| crystal | space group | case | functional | remark | result |
|---|---|---|---|---|---|
| PtPd3Ni2Si3 | Amm2, #38 | (010) slab, 5.3 Å thick film | GGA-PBEsol | - | density of states within about 0.2 eV of the Fermi level 0.351 states/eV per atom |
| PtCoOSe | R3m | - | GGA-PBEsol | doubtful | density of states within about 0.2 eV of the Fermi level 0.492 states/eV per atom |
| Pt2NiCuAl5 | P3m1, #156 | - | GGA-PBEsol | - | density of states within about 0.2 eV of the Fermi level 0.502 states/eV per atom |
| ordered Co2Hf0.5Zr0.5Si2 | C2/m, #12 | (010) slab, 7.4 Å thick film | r²SCAN+rVV10 | - | density of states within about 0.2 eV of the Fermi level 0.908 states/eV per atom |
| PtAs2 | P-3m1, #164 | - | PW91 | - | density of states within about 0.2 eV of the Fermi level 0.460 states/eV per atom; mean Fermi velocity 10.14 10⁵ m/s |
| Pt3Se4Te2 | C2/m, #12 | (010) slab, 3.9 Å thick film | LDA | - | density of states within about 0.2 eV of the Fermi level 0.240 states/eV per atom |
| ordered Zr0.5Ti0.5N | P4/mmm, #123 | (110) slab, 6.7 Å thick film | GGA-PBEsol | - | density of states within about 0.2 eV of the Fermi level 0.413 states/eV per atom |
| TaMoN2 | P-3m1 | (10-10) surface, 5.0 Å film | GGA-PBEsol | doubtful | density of states within about 0.2 eV of the Fermi level 0.350 states/eV per atom |
| hcp Re | - | (11-20) slab, 11.0 Å thick film | r²SCAN | - | density of states within about 0.2 eV of the Fermi level 0.764 states/eV per atom |
| Zr2CSn MAX phase | - | (11-20) slab, 8.4 Å thick film | GGA-PBEsol | - | density of states within about 0.2 eV of the Fermi level 0.500 states/eV per atom |
| PtSb | - | (10-10)-oriented film, ca. 11 Å thick | r²SCAN | - | density of states within about 0.2 eV of the Fermi level 0.429 states/eV per atom |
| ordered HfSeTe0.75S0.25 | P3m1, #156 | 2D slab, N = 2 layers | PBE+D3(BJ) | doubtful | density of states within about 0.2 eV of the Fermi level 0.141 states/eV per atom |
| Au4Ag | Immm, #71 | - | PBE+D3(BJ) | - | density of states within about 0.2 eV of the Fermi level 0.261 states/eV per atom |
| Zr3Al | Pm-3m, #221 | (111) slab, 10.1 Å thick film | GGA-PBE | - | density of states within about 0.2 eV of the Fermi level 1.500 states/eV per atom |
| MnFe | P4/mmm, #123 | (110) slab, 8.6 Å thick film | BLYP | doubtful | density of states within about 0.2 eV of the Fermi level 1.847 states/eV per atom |
| TiNbSi4 | Amm2, #38 | (010) slab, 5.3 Å thick film | RPBE | - | density of states within about 0.2 eV of the Fermi level 0.673 states/eV per atom |
| AlCu | P-6m2, #187 | (11-20) slab, 5.5 Å thick film | GGA-PBEsol | - | density of states within about 0.2 eV of the Fermi level 0.485 states/eV per atom |
| NbCd3 | Pm-3m, #221 | - | BLYP | - | density of states within about 0.2 eV of the Fermi level 0.426 states/eV per atom; mean Fermi velocity 4.754 10⁵ m/s |
| LiAg2Ge | - | (110) film, about 9 Å thick, with Mg for the outermost Ag | LDA | - | density of states within about 0.2 eV of the Fermi level 0.223 states/eV per atom |
| TiSSe | P3m1 | sheet, 5 layers | GGA-PBEsol | - | density of states within about 0.2 eV of the Fermi level 0.254 states/eV per atom |
| L10 NiFe | P4/mmm, #123 | (110) slab, 5.2 Å thick film | GGA-PBEsol | - | density of states within about 0.2 eV of the Fermi level 1.028 states/eV per atom; spin polarisation near the Fermi level -57.97 %; largest spin moment on one atom 2.923 μB |
| TiNiSi4 | R-3m, #166 | (11-20) slab, 7.3 Å thick film | GGA-PBE | - | density of states within about 0.2 eV of the Fermi level 0.473 states/eV per atom |
| Au | - | - | GGA-PBE | - | density of states within about 0.2 eV of the Fermi level 0.291 states/eV per atom; mean Fermi velocity 13.27 10⁵ m/s |
| Zr5CN4 | I4/mmm, #139 | (110) slab, 9.2 Å thick film | GGA-PBE | - | density of states within about 0.2 eV of the Fermi level 0.331 states/eV per atom |
| Fe2CoNi | Cmcm, #63 | (001) slab, 6.2 Å thick film | GGA-PBE | - | density of states within about 0.2 eV of the Fermi level 0.879 states/eV per atom; spin polarisation near the Fermi level -59.59 %; largest spin moment on one atom 2.917 μB |
| ReWS4 | Pm | - | LDA | - | density of states within about 0.2 eV of the Fermi level 0.442 states/eV per atom |
| FeCoNi | Imm2, #44 | (010) slab, 5.3 Å thick film | GGA-PBE | - | density of states within about 0.2 eV of the Fermi level 1.248 states/eV per atom; spin polarisation near the Fermi level -71.30 %; largest spin moment on one atom 2.860 μB |
| MoAlB MAB phase | - | (001) slab, 4.6 Å thick film | WC | - | density of states within about 0.2 eV of the Fermi level 0.675 states/eV per atom |
| HfZr2N3 | Immm, #71 | (001) slab, 9.6 Å thick film | optB86b-vdW | - | density of states within about 0.2 eV of the Fermi level 0.386 states/eV per atom |
| HfSnSe4 | P2/m, #10 | 2D slab, N = 2 layers | RPBE | - | density of states within about 0.2 eV of the Fermi level 0.207 states/eV per atom |
| CaGe | - | (001)-oriented film, ca. 8 Å thick, outermost calcium exchanged for lanthanum | PBEsol+U | - | density of states within about 0.2 eV of the Fermi level 0.452 states/eV per atom |
| TaMoCo2 | Pmmm, #47 | - | r²SCAN | - | density of states within about 0.2 eV of the Fermi level 0.833 states/eV per atom; mean Fermi velocity 4.407 10⁵ m/s |